First-principles data

Within r2SCAN+rVV10, a single Pd adatom on uncoated InP(110) (remark: this method missed its lab check on metal adatoms; the adatom is metastable, as it's lower once it enters or rearranges the surface; it lies within the top layers, so is no ordinary adatom) is found to have an adatom adsorption energy, E<sub>ads</sub> = E(slab+atom) − E(slab) − E(atom) of -3.771 eV.
Within r²SCAN, a Zn atom (neighbours O at 1.92, 1.95, 2.05 and 2.15 Å; nearest metal Ga at 2.95 Å; 5.34 Å from the defect) at an O vacancy holding one H (charge 0; as H on metal; the missing O was bonded to 3 Ga; nearest metals Ga at 2.2 Å, Ga at 2.3 Å, Ga at 2.4 Å, Ga at 2.7 Å and Zn at 3.0 Å) in amorphous Ga-Zn mixed oxide with a molar Ga-to-Zn ratio of 2:1 (remark: not checked against measurements; a learned potential made the glass; the isotropic part lacks core polarization; this form is never the stable one in HSE06) is found to have a ⁶⁷Zn isotropic hyperfine parameter A<sub>iso</sub> of 7.4 MHz, a zinc-67 principal hyperfine parameter A of smallest magnitude of 7.1 MHz, an intermediate-magnitude principal value of the ⁶⁷Zn hyperfine tensor of 7.3 MHz and a largest-magnitude principal component of the zinc-67 hyperfine interaction of 7.7 MHz.
Within r²SCAN, an O atom (bonded to 2 In and 2 Ga; 3.77 Å from the defect) at interstitial H (charge -1; as H on metal; nearest metals Ga at 1.6 Å, Ga at 1.8 Å, Ga at 2.8 Å, In at 3.0 Å and Ga at 3.2 Å) in amorphous 1:2:1 indium-gallium-zinc oxide (remark: not checked against measurements; a learned potential made the glass; usually not the lowest form at this charge; without the cell's charged background, about 0.2 eV higher per unit of positive charge; with the core hole its sign may differ) is found to have a ΔE<sub>B</sub>(O 1s, initial state) with respect to the pristine-film O average of 0.11 eV and a change in the atom's initial-state O 1s binding energy on introducing the defect of -0.24 eV.
Within r²SCAN, O-doped GaSb (F-43m, 6.25% of Sb sites substituted, 1.1×10²¹ cm⁻³) (neutral dopant superlattice, lattice fixed at the undoped r2SCAN+rVV10 value, 3m site, without SOC) (remark: not checked against measurements; another form is close in energy, and other methods may prefer it; its carriers are neither clearly free nor bound) is found to have a theoretical mean energy of the in-gap dopant band (VBM = 0) of 0.55 eV, a theoretical bottom of the impurity band in the band gap, measured from the valence band maximum of 0.01 eV, a theoretical in-gap impurity band maximum above the valence band edge of 0.80 eV, an in-gap impurity band (IB) occupancy of 50 %, an O-projected weight of the in-gap impurity band of 5 % and a contribution of the atoms neighboring O to the in-gap impurity band of 28 %.
The reaction Si-O + H2S → Si-SH + H-O of one molecule with one Si-O bond in H-containing amorphous SiOCN (11 at.% H, simulated as Si<sub>40</sub>O<sub>40</sub>N<sub>18</sub>C<sub>10</sub>H<sub>14</sub>) (at one 1.68 Å bond picked for a low product, with the attacked Si bonded to 2 O, 1 N and 1 C, and the leaving O to 2 Si at an angle of 153° to the bond) was studied in r2SCAN+rVV10 (remark: barely checked against measurements; the glass is a bond-switching model; probably about 0.2 eV too low, to judge by coupled cluster on molecules), where its relative TS energy ΔE<sub>TS</sub> (w.r.t. the gas-phase reactant and guest-free glass) equals 1.44 eV and its activation energy relative to the molecule's lowest-energy state next to the bond equals 2.07 eV.
Within r²SCAN, N at the Σ19 (116)[1-10] symmetric tilt grain boundary in bcc W (0.62 nm² per solute atom) (remark: not checked against measurements; the host has moments that may be an artifact) is found to have an energy to move an interstitial solute from bulk W to the free surface, solute as found on cleavage (negative if bound) of -3.08 eV.
a single Mo adatom at a B step (with a triangular microfacet) of Pd(111) was studied in transition-state theory on r2SCAN+rVV10 with PBEsol's prefactor (remark: this method missed its lab check on barriers; the adatom is metastable, as it's lower once it enters or rearranges the surface; functionals disagree on its spin; the slab's magnetism may be an artefact; the prefactor is assumed, and may be tenfold off), where its hop frequency per pathway along the bottom of the step at 25 °C equals 180000 s⁻¹, its hop frequency per pathway along the bottom of the step at 100 °C equals 5.5e+06 s⁻¹, its hop frequency per pathway along the bottom of the step at 250 °C equals 2.7e+08 s⁻¹ and its hop frequency per pathway along the bottom of the step at 400 °C equals 2.4e+09 s⁻¹.
Within ωB97M-V/C-PCM//B3LYP-D4, the aqueous oxidation of the Ge-H bond of Ge(SiH3)3-H (a cluster model of SiGe) by ClO⁻ (3 further explicit waters, etchant at 1 mol/L, one-step oxidation) (remark: this method missed its lab check) is found to have a ΔG(separated reactants → reactant complex) at 25 °C of 37.5 kJ/mol, a Gibbs energy of the transition state relative to the separated reactants (Ge-O forms, H-O forms, Ge-H breaks and O-Cl breaks, 25 °C) of 118.8 kJ/mol and a Gibbs free energy of the product complex relative to the separated reactants at 25 °C of -304.4 kJ/mol.
An N atom (bonded to 2 C and Sn; N-C 1.44 Å, N-Sn 2.02 Å) of intact adsorbed Sn(NMe2)4 on bare, unpassivated (100) TiN (at a coverage of 0.86/nm²) was studied in r2SCAN ΔSCF on r2SCAN+rVV10 geometries (remark: not checked against measurements; at best metastable, as a reacted form is lower; the hole is probably overscreened in this small cell; a charge-transfer final state, so the main line may lie higher), where its Fermi-referenced nitrogen 1s binding energy plus the adsorbate-free surface's work function, minus the 1s binding energy of nitrogen bonded to 2 C and Sn in gaseous Sn(NMe2)4 equals -1.13 eV and its final-state (screening) part of the N 1s shift (relative to N bonded to 2 C and Sn in gaseous Sn(NMe2)4, after adding the adsorbate-free surface's work function) equals -1.47 eV.
Within r²SCAN, an In atom (with a share of the trapped electrons; neighbours O at 2.20, 2.21, 2.28, 2.36 and 2.38 Å; nearest metal In at 2.85 Å; 2.12 Å from the defect) at an O vacancy holding one H (charge -1; as H on metal; the missing O was bonded to 2 In and 2 Zn; nearest metals In at 2.0 Å, Zn at 2.0 Å, In at 2.1 Å, Zn at 2.3 Å and Ga at 3.4 Å) in amorphous 2:1:2 indium-gallium-zinc oxide (remark: not checked against measurements; a learned potential made the glass; it may ionize in a larger cell; metals trap two of the electrons, and in HSE06 such forms are almost never as stable as charge +1; without the cell's charged background, about 0.2 eV higher per unit of positive charge; with the core hole its sign may differ) is found to have a ΔE<sub>B</sub>(In 1s, initial state) with respect to the pristine-film In average of 0.30 eV and a change in the atom's initial-state In 1s binding energy on introducing the defect of 0.29 eV.
Within LAK on r2SCAN geometries, an In atom (bonded to 6 O at 2.06 to 2.23 Å) in amorphous In-Ga mixed oxide with a molar In-to-Ga ratio of 2:1 (quenched structure 3, no defects) (remark: such values missed their lab check, which had only other elements; a learned potential made the glass) is found to have a nuclear quadrupole interaction constant C_Q(¹¹⁵In) of -167 MHz.
Within PBE0-D3(BJ)/SMD//B3LYP-D4, the cleavage of the Si-N bond in Si(NH<sub>2</sub>)<sub>3</sub>-NHSiH<sub>3</sub> (Si3N4 cluster model) by aqueous HF in the presence of H<sub>3</sub>PO<sub>4</sub> (associative mechanism, 3 additional explicit waters, preformed etchant complex at 1 mol/L) (remark: this method missed its lab check) is found to have a ΔG(25 °C) for separated reactants → TS3 (H transfer accompanying Si–O formation) of -45.8 kJ/mol, a G<sub>rel</sub> of the 3rd intermediate (adduct, T = 25 °C, zero at isolated reactants) of -126.1 kJ/mol and a G(TS4) − G(separated reactants) for H transfer at 25 °C of -114.5 kJ/mol.